crystal, space group, theory, DOS(E_F) [per eV per atom]
tetragonal Ni3Pt12Al, P4/mmm, r2SCAN, 1.23
orthorhombic CaGaAs, Cmcm, r2SCAN, 0.041
orthorhombic Mo5Cr, Cmmm, r2SCAN, 0.45
tetragonal ZrTi2Fe, P4/mmm, r2SCAN, 1.14
tetragonal Sc6Zr2Ti, P4_2/mnm, r2SCAN, 1.12
orthorhombic LaNiZnGa2, Imm2, r2SCAN, 0.55
orthorhombic LaRuIn, Pnma, r2SCAN, 0.49
orthorhombic Pt3Bi2Sb, Cmcm, r2SCAN, 0.45
hexagonal ZrCo6Ge6, P6/mmm, r2SCAN, 0.52
tetragonal La2AgAu4Ga3, P-4m2, r2SCAN, 0.50
cubic Ti3SnO, Pm-3m, r2SCAN, 0.74
HfTa2Ir9, P4/mmm, r2SCAN, 0.40
monoclinic FeNi5, C2/m, r2SCAN, 0.80
hexagonal K2Mo3As3, P-6m2, r²SCAN+rVV10, 0.35
hexagonal Hf4ZnSnC2, P-6m2, r2SCAN, 0.29
tetragonal Y2TiIr3Si4, P-4m2, r2SCAN, 0.64
orthorhombic YZr2Fe, Immm, r2SCAN, 0.76
Ba2IrNSe, P4/mmm, r²SCAN+rVV10, 0.15
monoclinic NiRh, C2/m, r2SCAN, 1.21
TaCuGe2, P4/nmm, r2SCAN, 0.24
hexagonal Y2Pd6Sb3, P-62m, r2SCAN, 0.41
tetragonal Sr2Ni4InSn3, P-4m2, r2SCAN, 0.64
monoclinic Ra5SiI5, C2/m, r²SCAN+rVV10, 0.38
cubic HfZrMoPd, F-43m, r2SCAN, 0.42
orthorhombic Sc6Au5Ga, Cmmm, r2SCAN, 0.56
KFeUSe3, Cmcm, r²SCAN+rVV10, 0.33
tetragonal SrCaLa14, P4/mmm, r2SCAN, 0.88
tetragonal Ta2MoCo, P4/mmm, r2SCAN, 0.54
orthorhombic Y4Co3Ni, Pmm2, r2SCAN, 0.45
tetragonal SrAg8Zn4, I4/mmm, r2SCAN, 0.34
SrLaPt, P4/mmm, r2SCAN, 0.69
hexagonal Ca3AgAl3Ge2, P-62m, r2SCAN, 0.16